Simulation summary

DFT (r2SCAN) predicts that C substituting for Si close to the interface between Al$_{2}$O$_{3}$ and 4H-SiC(0001) (0.6 Å into the 4H-SiC from interface 2, the C face, (000-1), of 4H-SiC against Al2O3, at a site bonded to 4 C, Fermi level at the VBM of 4H-SiC, against graphite and Si) (remark: one site in one model; includes a wider rearrangement of the stack; not checked against measurements) has an E^f (q = +2) of 1.65 eV, an E^f (q = +1) of 2.79 eV, an E^f (q = 0) of 4.21 eV and an E^f (q = -1) of 4.84 eV.
DFT (r2SCAN) predicts that an O atom (bonded to 3 In and 1 Zn; 2.83 Å from the defect) at an O vacancy (charge 0; the missing O was bonded to 2 In and 2 Zn; nearest metals In at 1.4 Å, Zn at 1.7 Å, In at 2.6 Å, Zn at 2.7 Å and Zn at 3.0 Å) in indium zinc oxide (amorphous, 1 In per 1 Zn) (remark: such values missed their lab check; a learned potential made the glass; it may ionize in a larger cell) has a nuclear quadrupole coupling constant C_Q of ¹⁷O of -3.53 MHz and a quadrupolar asymmetry parameter η$_{Q}$ of 0.51.
rev-vdW-DF2 predicts that SiH$_{4}$ adsorbed on a (110) molybdenum surface already carrying 2.3 acetylacetonate groups per square nanometer (1.75 nm² cell, acac: acetylacetonate) (remark: an adsorbed state may be short-lived; it may split as it lands; the layer has a lower arrangement that the search missed) has a net adsorbate charge (Bader partitioning of the electron density) of -0.71 e, a ΔWF on adsorption of -0.05 eV and a largest harmonic frequency of the adsorbed species of 2094 1/cm.
DFT (r2SCAN) predicts that gallium antimonide (GaSb) (space group F-43m) (relaxed shear on the (111) plane in the [11-2] direction at a fixed hydrostatic pressure of −2 GPa, stress and strain measured from equilibrium at that pressure) has an enthalpy of deformation (21% strain in shear) of 91.4 meV/atom, an enthalpy of deformation (24.5% strain in shear) of 118.7 meV/atom, an enthalpy of deformation (28% strain in shear) of 147.3 meV/atom, an enthalpy of deformation (31.5% strain in shear) of 176.4 meV/atom, an enthalpy of deformation (35% strain in shear) of 205.9 meV/atom and an enthalpy of deformation (38.5% strain in shear) of 235.7 meV/atom.
HSE06 ΔSCF on r2SCAN+rVV10 geometries predicts that an F atom (in F3S, which has no bond to the surface; bonded to S; F-S 1.57 Å; one of 2 alike) of reacted SF6 (split into F3S (with no bond to the surface) and 3 × F (on Ga)) on clean GaAs(110) (coverage 0.74 × 10¹⁴ cm⁻²) (remark: not checked against measurements; other products may be lower; less sure, as electrons probably drifted into a level that the hole pulls down) has a F 1s binding energy shift relative to F bonded to S in gas-phase SF$_{6}$ of -1.72 eV.
LAK on r2SCAN geometries predicts that a Ga atom (with a share of the trapped electrons; neighbours O at 1.88, 1.91 and 1.94 Å; nearest metal Ga at 2.38 Å; 1.73 Å from the defect) at an O vacancy holding one H (charge -1; as H on metal; the missing O was bonded to 2 In and 2 Ga; nearest metals Ga at 1.6 Å, Ga at 1.7 Å, In at 2.5 Å, In at 2.9 Å and In at 3.5 Å) in non-crystalline In–Ga–Zn oxide with [In]:[Ga]:[Zn] = 3:2:1 (remark: such values missed their lab check; a learned potential made the glass; metals trap two of the electrons, and in HSE06 such forms are almost never as stable as charge +1; includes a lasting rearrangement of the glass; the sign means little, as η is near 1) has a ⁷¹Ga quadrupole coupling C_Q (eQV_zz/h) of 23.8 MHz and a quadrupolar asymmetry parameter η$_{Q}$ of 0.99.
r2SCAN on HSE06 geometries predicts that zinc at an interstitial site in germanium (Ge) (q = +1, S = 1/2, near-Td symmetry, experimental lattice parameters) (remark: probably depends on the cell's size) has a total spin-up minus spin-down population of the Ge atoms of 0.77 electrons and a total spin-up minus spin-down population of the Zn atoms of 0.23 electrons.
rev-vdW-DF2 gives Hf_Se point defect in suspended monolayer 2H-MoSe$_{2}$ a favoured charge state q for E$_{F}$ in the middle of the gap of 0.00 e.
hybrid DFT (HSE06) gives extra Na atom at an interstitial site near the SiO$_{2}$/Si$_{3}$N$_{4}$ interface (4.8 Å into the amorphous Si3N4 from interface 2, bonded to 1 H + 3 N at charge +1, Fermi level at the VBM of amorphous Si3N4, against bcc Na) (remark: one site in one model; a hybrid's energy for a metal is a doubtful reference; not checked against measurements) an E^f (q = +1) of -3.62 eV.
r2SCAN+rVV10 gives F-adsorbed Ru(10-10) (θ = 17.4 F/nm², initially adsorbate-free surface) (0.92 nm² surface cell) (remark: a rebuilt layer, which a real surface needn't reach; its electronic state is in doubt; r2SCAN+rVV10's magnetism here may be an artefact; this method missed its lab check on level shifts) a WF of 7.41 eV and a ΔΦ relative to the unmodified surface of 2.55 eV.
DFT (r2SCAN) gives P substituting for Ni at the coincidence interface of Si-terminated NiSi2(111) with N-terminated TiN(111) (substituting for Ni 2.4 Å from the interface plane, one solute atom per 0.88 nm², matched at 7:12 surface cells, rotated by 10.9°, TiN strained by -2.8% and -2.8%) (remark: not checked against measurements; an idealized interface, with no sites tried inside the TiN) an E$_{seg}$ relative to a substitutional site in bulk NiSi$_{2}$ (negative if bound) of -1.85 eV.
r2SCAN molecular dynamics gives a recoiling N atom in gallium nitride (GaN) (space group P6$_{3}$mc) (WZ, PKA coordinated by 4 Ga, 192 atoms, 0 K, [0.45 -1 0.55 0.56] recoil, 32° to a PKA→bonded neighbor vector, impact parameter b = 1.0 Å for Ga 1.6 Å downrange, single run, E$_{PKA}$ = 15.7 eV) a recoil atom kinetic energy after 2.29 fs of 14.45 eV, a recoil atom kinetic energy after 3.83 fs of 12.03 eV, a recoil atom kinetic energy after 5.4 fs of 8.74 eV, a recoil atom kinetic energy after 8.04 fs of 6.12 eV, a recoil atom kinetic energy after 11.37 fs of 6.36 eV and a recoil atom kinetic energy after 17.4 fs of 1.86 eV.
r2SCAN+rVV10+SOC gives an adatom of N on free-standing monolayer 1T-HfSe2 (remark: the same atoms are lower as another defect; such values missed their lab check) a (+/0) thermodynamic transition level above the valence band edge of -0.10 eV, a (+/0) thermodynamic transition level below the conduction band edge of 0.88 eV and an ε(+1/0) − E$_{vac}$ of -5.81 eV.
DFT (r2SCAN) gives a Ga atom (with a share of the trapped electrons; neighbours O at 1.82, 1.86 and 1.91 Å; nearest metal In at 2.63 Å; 1.71 Å from the defect) at an O vacancy (charge 0; the missing O was bonded to 2 In and 1 Ga; nearest metals In at 1.5 Å, Ga at 1.7 Å, Zn at 2.5 Å, In at 2.7 Å and Ga at 3.0 Å) in low-density non-crystalline InGaZnO$_{4}$ (mass density 4.75 g/cm³) (remark: not checked against measurements; a learned potential made the glass; includes a lasting rearrangement of the glass; with the core hole its sign may differ) an initial-state Ga 1s binding energy relative to the average for gallium in the defect-free film of 0.20 eV and a ΔE$_{B}$(Ga 1s, initial state) with respect to the same site in the defect-free cell of 0.23 eV.
transition-state theory on rev-vdW-DF2//r2SCAN+rVV10 predicts that the reaction AsH3(g) → AsH2* + H* (dissociative adsorption; AsH2 goes to the Al rest atom and H to the Al adatom) at an adatom and the nearest rest atom (bare Al and bare Al) on clean AlN(0001) (2×2) Al-adatom surface (1.00 nm² supercell) (remark: r2SCAN+rVV10 missed its lab check on barriers; one fragment hasn't reached its own site) has a log10 of the barrier-crossing rate in s⁻¹ per vacant site from the gas phase at 1100 °C and 1 Torr of 4.3, a log10 of the barrier-crossing rate in s⁻¹ per vacant site from the gas phase at 1350 °C and 1 Torr of 4.1, a log10 of the barrier-crossing rate in s⁻¹ per vacant site from the gas phase at 1600 °C and 1 Torr of 4.0, a log10 k for the surface reaction of the adsorbed reactant (k in s⁻¹, 1100 °C) of 11.7, a log10 k for the surface reaction of the adsorbed reactant (k in s⁻¹, 1350 °C) of 11.9 and a log10 k for the surface reaction of the adsorbed reactant (k in s⁻¹, 1600 °C) of 12.1.
hybrid DFT (HSE06) gives interstitial Si in rhombohedral BaTiO3 (space group R3m) (remark: this charge state isn't settled) a d$_{min}$(Si–O), q = +4 of 1.68 Å and a d$_{min}$(Si–O), q = +2 of 1.62 Å.